Crystal; Space group; Case; experiment; Functional; Remark; Result
TiBr2Cl2; C2, No. 5; -; -; DFT-LDA; doubtful; hole effective mass m_h* harmonically averaged over directions 1.301 mₑ
Mg2Hg2Se2TeS; Pm, No. 6; -; -; r²SCAN; -; hole effective mass m_h* harmonically averaged over directions 0.195 mₑ
Pb2Ti2O5S; Amm2, No. 38; -; -; PW91; doubtful; hole effective mass m_h* harmonically averaged over directions 0.972 mₑ
beta-gallium(II) sulfide; -; -; -; DFT-LDA; -; hole effective mass m_h* harmonically averaged over directions 0.345 mₑ
PtPdSe2S2; Pc, No. 7; 2D sheet, 1 layer thick; -; GLLB-SC; -; hole effective mass m_h* harmonically averaged over directions 0.849 mₑ
ordered InSe0.75S0.25; Pm, No. 6; 2D sheet, number of layers: 2; -; PBEsol+D3(BJ); -; hole effective mass m_h* harmonically averaged over directions 2.047 mₑ
Ga2Al3P2As3; Imm2, No. 44; -; -; GGA-PBEsol; -; hole effective mass m_h* harmonically averaged over directions 0.328 mₑ
KInS2; I-42d, No. 122; -; -; GGA-PBEsol; -; hole effective mass m_h* harmonically averaged over directions 0.717 mₑ
Pb2SnSeTe2; Imm2, No. 44; -; -; r²SCAN; -; hole effective mass m_h* harmonically averaged over directions 0.092 mₑ
Si3GeSn2; Imm2, No. 44; -; -; GGA-PBE; doubtful: the gap is so narrow that the bands may be inverted; hole effective mass m_h* harmonically averaged over directions 0.106 mₑ
WMoSe2Te2; Cm; -; -; GLLB-SC; doubtful; hole effective mass m_h* harmonically averaged over directions 1.576 mₑ
SnGe2N4; P2_1/m, No. 11; -; -; r²SCAN; doubtful; hole effective mass m_h* harmonically averaged over directions 5.804 mₑ
ordered Mg0.75Zn0.25Se; P-43m, No. 215; -; -; GGA-PBE; -; "hole effective mass m_h* harmonically averaged over directions 0.430 mₑ; G_Hill 18.19 GPa; modulus of elasticity (Hill average) 48.45 GPa; highest phonon frequency at q = 0 for the cell used in the calculation 298.0 1/cm; energy of mixing ΔE_mix (reference states: ZnSe and MgSe, both in space group F-43m) 9.718 meV per atom; ν_H 0.332"
TiSn3Si4S16; I-4m2, No. 119; -; -; PBE+D3(BJ); -; "hole effective mass m_h* harmonically averaged over directions 1.071 mₑ; highest phonon frequency at q = 0 for the cell used in the calculation 586.7 1/cm"
HfZr2SnO8; P-1; -; -; GGA-PBE; -; "hole effective mass m_h* harmonically averaged over directions 1.921 mₑ; energy of mixing ΔE_mix (reference states: HfZr3O8 and HfSn3O8, both in space group C2/m) 13.50 meV per atom"
CaMgCr4O8; F-43m, No. 216; -; -; r²SCAN; not the ground state; "hole effective mass m_h* harmonically averaged over directions 3.907 mₑ; maximum spin magnetic moment on a single atom 2.901 μB"
MgCd3Zn4O8; P3m1, No. 156; -; -; GGA-PBE; -; hole effective mass m_h* harmonically averaged over directions 0.338 mₑ
rhombohedral Bi2Te3; R-3m; -; hole mass 0.2 m_e (300 K); GGA-PBEsol; -; hole effective mass m_h* harmonically averaged over directions 0.144 mₑ
GeAsSe; Pnna, No. 52; 2D sheet, number of layers: 3; -; PBEsol+D3(BJ); doubtful; hole effective mass m_h* harmonically averaged over directions 1.413 mₑ
Cd6SeSTe4; P3; -; -; r²SCAN; -; "hole effective mass m_h* harmonically averaged over directions 0.253 mₑ; energy of mixing ΔE_mix (reference states: Cd3SeTe2 and Cd3STe2, both in space group P31m) -0.541 meV per atom"
MgGeTiSnO6; R3, No. 146; -; -; PBEsol+U; -; "hole effective mass m_h* harmonically averaged over directions 1.734 mₑ; energy of mixing ΔE_mix (reference states: MgGeSn2O6 and MgGeTi2O6, both in space group R3) 9.110 meV per atom"
ordered In0.75Ga0.25Se; Pm, No. 6; 2D sheet, 1 layer thick; -; PBE+D3(BJ); doubtful; hole effective mass m_h* harmonically averaged over directions 7.027 mₑ
LiSbO2; P4mm; sheet, 1 layer; -; rev-vdW-DF2; -; hole effective mass m_h* harmonically averaged over directions 0.727 mₑ
BiSbSeTe2; R3m, No. 160; 2D sheet, 1 layer thick; -; RPBE+D3; doubtful: differences from other cells or methods may come from unequal k-meshes, smearings or other settings; hole effective mass m_h* harmonically averaged over directions 0.294 mₑ